Formula, Space group, Case, Theory, Remark, Result
Mg3Y3PtCuAl, "P3, trigonal", -, DFT (r2SCAN), -, average DOS within approximately ±0.4 eV of the Fermi level 0.659 states/eV per atom
Sc8As4S3, C2/m, -, HLE17, -, average DOS within approximately ±0.4 eV of the Fermi level 0.538 states/eV per atom
Mg3MoO6, "R-3, rhombohedral", "point defect H_i^{0}, 40-atom supercell", DFT (r2SCAN), "doubtful: differences from other cells or methods may come from unequal k-meshes, smearings or other settings", maximum spin magnetic moment on a single atom 0.509 μ_B
Cd3Zn2Te5, "Cm, monoclinic", -, Stillinger-Weber (force field), -, Debye temperature ΘD from the average sound velocity 197.1 K
Bi3SbS6, Cmc21, "(110) surface, 8.5 Å film", PET-MAD-S 1.6 (machine-learned potential), -, surface energy per unit area 0.17 J/m^2
CaPdO3, "Cmcm, orthorhombic", -, DFT (r2SCAN), -, directional harmonic mean hole mass ⟨1/mh*⟩⁻¹ 2.159 m₀; shear modulus (VRH average) 82.51 GPa; VRH-averaged elastic modulus E 211.6 GPa; Voigt-Reuss-Hill Poisson ratio ν_VRH 0.282; longitudinal sound velocity vl (polycrystalline) 6.889 km s⁻¹; S-wave velocity of the polycrystalline material 3.795 km s⁻¹
(11-20) Hf4InGaN2 surface, "P-6m2, hexagonal", thickness t = 4.8 Å, DFT (PBEsol), -, surface energy per unit area 2.00 J/m^2
(110) MgSc2Zn surface, "P4mm, tetragonal", thickness t = 8.9 Å, PET-OMAD-S (machine-learned potential), -, surface energy per unit area 1.07 J/m^2
In3Ga3P2As4, Pm, -, r2SCAN+D4, -, mean atomic volume 24.3 Å^3/atom
BaPt2Ga2, -, "(100) film, about 9 Å thick, with Sn for the outermost Ga", DFT (PBEsol), -, average nearest-neighbor distance 2.652 Å; vertical distance between the top and bottom atoms 7.473 Å; distance from a substituent to the closest unsubstituted atom of the slab 2.618 Å
(110) Ti2Ga3 surface, "P4/m, tetragonal", thickness t = 8.8 Å, PET-OMat-S (machine-learned potential), -, surface energy per unit area 1.84 J/m^2
HfZrS2Te2, "C2/m, monoclinic", "sheet, 1-layer", rVV10, -, energy of cleavage 0.37 J/m^2
Zr3Ti4NiSi8, "Pm, monoclinic", "point defect V_Si^{0} (site 1 of 8), supercell size: 32 atoms, reference: pure elements", r2SCAN+rVV10, -, E_f 3.03 eV
Mg5CuNi2O8, P4/mmm, "neutral Ni vacancy (site 1 of 2), 32-atom cell", DFT (r2SCAN), -, mean outward relaxation of the nearest neighbours around the defect 0.196 Å; maximum atomic displacement in the host lattice 0.211 Å
Fe2Ni5, C2/c, -, DFT (PBEsol), -, magnetic moment 1.20 μ_B/atom
TaW4N5, "P-6m2, hexagonal", "point defect V_Ta^{0}, supercell size: 40 atoms, reference: pure elements", hybrid DFT (HSE06), doubtful: it includes the strain energy of another functional's geometry, E_f 0.48 eV
(010) TiAl5 surface, "C2/m, monoclinic", thickness t = 8.5 Å, DFT (r2SCAN), -, average DOS within approximately ±0.2 eV of the Fermi level 0.468 states/eV per atom
Rh3CuAl4, "Pmmm, orthorhombic", -, DFT (r2SCAN), -, average DOS within approximately ±0.4 eV of the Fermi level 0.346 states/eV per atom
Ge4SeTe3, "Pm, monoclinic", -, DFT (PBEsol), -, theoretical largest spacing between adjacent energy levels near the Fermi level 0.297 eV; theoretical ε(lowest unoccupied) − ε(highest occupied) 0.297 eV
Ca3Mg2Ag, P4/mmm, "In substituting for Mg, 1 in 8", DFT (PBEsol), -, average DOS within approximately ±0.4 eV of the Fermi level 0.739 states/eV per atom
(100) Ca6ZnGa surface, "I4/mmm, tetragonal", thickness t = 13.1 Å, SG4, -, average DOS within approximately ±0.2 eV of the Fermi level 0.946 states/eV per atom
Hf2N2Se, "Immm, orthorhombic", "point defect Bi_Se, site fraction 1/5", EV93, doubtful, theoretical largest spacing between adjacent energy levels near the Fermi level 0.778 eV
InGa5AlP7, "Imm2, orthorhombic", -, DFT (PBEsol), -, theoretical largest spacing between adjacent energy levels near the Fermi level 1.292 eV; theoretical ε(lowest unoccupied) − ε(highest occupied) 1.292 eV
Mg5Zn3O8, "I4/mmm, tetragonal", "point defect Cd_Mg (site 2 of 2), site fraction 1/10", PET-OMat-S (machine-learned potential), -, substitutional energy 4.12 eV